DFT results

CsHgScBr₆ in P312
functional: r2SCAN+rVV10 shifted to the HSE06 gap
refractive index at 589 nm (across c): 1.96
refractive index at 589 nm (along c): 1.89

K₃LuSb₂O₆ in P-3m1
functional: r2SCAN shifted to the HSE06 gap
refractive index at 589 nm (across c): 1.96
refractive index at 589 nm (along c): 1.86

CaLaCoO₄ in I4mm
functional: r2SCAN+U shifted to the HSE06 gap
refractive index at 589 nm (across c): 2.28
refractive index at 589 nm (along c): 2.34

BiIn₃Te₆ in P2₁/m
functional: r2SCAN+rVV10 shifted to the HSE06 gap
refractive index at 589 nm (at 11° from a): 4.03
refractive index at 589 nm (along b): 4.16
refractive index at 589 nm (at 38° from c): 4.65

Pb₂InNpBr₈ in P2/m
functional: r2SCAN+rVV10 shifted to the HSE06 gap
refractive index at 589 nm (at 33° from c): 2.09
refractive index at 589 nm (at 32° from a): 2.11
refractive index at 589 nm (along b): 2.15

Cu₃(SeO₃)₂Cl₂ in P-1
functional: r2SCAN shifted to the HSE06 gap
refractive index at 589 nm (at 21° from b): 1.86
refractive index at 589 nm (at 24° from c): 2.09
refractive index at 589 nm (at 15° from a): 2.17

Cs₃TlCu₂Br₈ in P-3m1
functional: r2SCAN+rVV10 shifted to the HSE06 gap
refractive index at 589 nm (across c): 0.39
refractive index at 589 nm (along c): 0.31

Rb2ZnSnCl6 in P1
functional: r2SCAN+rVV10 shifted to the HSE06 gap
refractive index at 589 nm (at 36° from b): 1.81
refractive index at 589 nm (at 13° from a): 1.83
refractive index at 589 nm (nearly perpendicular to the ab plane): 1.86

Na₂RuO₄ in P2₁/c
functional: r2SCAN shifted to the HSE06 gap
refractive index at 589 nm (at 18° from c): 2.20
refractive index at 589 nm (at 47° from a): 2.21
refractive index at 589 nm (along b): 2.52

CdZn4Te4S in Imm2
functional: r2SCAN+rVV10 shifted to the HSE06 gap
refractive index at 589 nm (along a): 2.98
refractive index at 589 nm (along b): 2.93
refractive index at 589 nm (along c): 2.98

dithallium tritelluride in Cc
functional: r2SCAN+rVV10 shifted to the HSE06 gap
refractive index at 589 nm (along a): 3.80
refractive index at 589 nm (perpendicular to the ab plane): 4.51
refractive index at 589 nm (along b): 5.02

ZrGe2F8 in C2/m
functional: r2SCAN+rVV10 shifted to the HSE06 gap
refractive index at 589 nm (at 5° from c): 1.63
refractive index at 589 nm (nearly perpendicular to the bc plane): 1.69
refractive index at 589 nm (along b): 1.69